Crystal & Symmetry & Method & Remark & Result \\
\hline
FeIrAl$_2$ & P4/mmm, #123 & r2SCAN meta-GGA & - & states at the Fermi level per eV per atom of its element (Fe 3d) 0.33; states at the Fermi level per eV per atom of its element (Ir 5d) 0.098; states at the Fermi level per eV per atom of its element (Al 3p) 0.064 \\
CsK2VF6 & P21/c & r2SCAN+U & - & formation energy -3.14 eV/atom \\
BaPdPtZn & R3m, #160 & r2SCAN meta-GGA & - & permittivity at 633 nm (ε1) -1.4; permittivity at 633 nm (ε2) 8.2 \\
TmMn$_2$ & P6$_3$/mmc, #194 & r2SCAN meta-GGA & metallic, and in good metals electrons carry most of the heat & bulk over shear modulus 1.27; longitudinal sound speed 3.86 km/s; transverse sound speed 2.39 km/s; mean sound speed 2.64 km/s; Debye temperature 293 K; minimum lattice thermal conductivity 0.67 W/(m K) \\